crystal, symmetry, case, theory, volume [Å³/atom]
Ti5CN4, R-3m, -1% biaxial strain in the (0001) plane, GFN1-xTB (tight binding), 9.2
MoSe8TaW2, Pmm2, -, GFN1-xTB (tight binding), 18.8